First-principles data

self-trapped holes (a peroxide at charge +2) in amorphous In-Ga-Zn oxide (In:Ga:Zn = 10:1:1), on atoms within a few Å of an O site at the top of the valence band, originally bonded to Ga at 1.89 Å, In at 2.10 Å, In at 2.25 Å, In at 2.38 Å | DFT-r2SCAN (remark: a learned potential made the glass; not checked against measurements, and a related check on crystals missed; a single hole may be bound too weakly; one site in one model; includes a lasting rearrangement of the glass; the holes would rather be in the valence band) | effective Hubbard correlation energy U of the defect: -0.38 eV
V_O near the SiO2/4H-SiC(11-20) interface, 3.9 Å into the amorphous SiO2 from interface 1, at a site bonded to 2 Si | HISS (remark: one site in one model; not converged with the cell's size; the same calculation in HSE06 missed its lab check) | effective correlation energy U (negative for negative-U behavior), charge state +1: -2.07 eV
peroxide defect formed by hole self-trapping (charge state +2) in a-Ga2O3, on atoms within a few Å of an O site at the top of the valence band, originally bonded to Ga at 1.78 Å, Ga at 1.92 Å, Ga at 1.94 Å | HISS (remark: a learned potential made the glass; not checked against measurements, and a related check on crystals missed; a single hole may be bound too weakly; one site in one model; a lower form of another sort isn't counted) | effective Hubbard correlation energy U of the defect: -1.87 eV
peroxide defect formed by hole self-trapping (charge state +2) in a-InGaZnO4, on atoms within a few Å of an O site at the top of the valence band, originally bonded to Zn at 1.89 Å, Zn at 1.98 Å, Zn at 2.00 Å, Zn at 2.00 Å | HISS (remark: a learned potential made the glass; not checked against measurements, and a related check on crystals missed; a single hole may be bound too weakly; one site in one model) | effective Hubbard correlation energy U of the defect: -1.00 eV
extra hydrogen atom in an interstitial position near the boundary between HfO2/SiO2 and the (001) face of Si0.75Ge0.25 strained to match silicon, 1.6 Å into the amorphous SiO2 from interface 1, the upper (001) face of Si0.75Ge0.25 against SiO2, bonded to 1 O at charge +1, bonded to 1 Si at charge -1 | TASK (remark: one site in one model; a lower state of another sort isn't counted; its depth differs with its charge; the same calculation in HSE06 missed its lab check) | effective correlation energy U (negative for negative-U behavior), charge state 0: -2.66 eV
O vacancy near the amorphous SiO2/amorphous InGaZnO4 interface (model 2), 0.4 Å into the amorphous SiO2 from interface 1, at a site bonded to 2 In + 1 Si | TASK (remark: one site in one model; includes a wider rearrangement of the stack; the same calculation in HSE06 missed its lab check) | effective correlation energy U (negative for negative-U behavior), charge state +1: -0.37 eV
interstitial O2 molecule in 3:1:1 amorphous In-Ga-Zn oxide (ratio In:Ga:Zn), at a site beside a void where it rests at charge 0 as a triplet O2 molecule, with O bonded to no metal, and O bonded to no metal | DFT-r2SCAN (remark: a learned potential made the glass; not checked against measurements, and a related check on crystals missed; one site in one model) | effective Hubbard correlation energy U of the defect: 0.43 eV
O interstitial in amorphous In-Ga-Zn-O (In:Ga:Zn = 2:1:2), at a site where it rests at charge 0 as a peroxide ion, with O bonded to Zn at 2.10 Å, In at 2.20 Å, In at 2.21 Å, and O bonded to In at 2.28 Å, In at 2.41 Å, In at 2.51 Å | DFT-HSE06 (remark: a learned potential made the glass; not checked against measurements, and a related check on crystals missed; a single hole may be bound too weakly; one site in one model) | effective Hubbard correlation energy U of the defect: -1.20 eV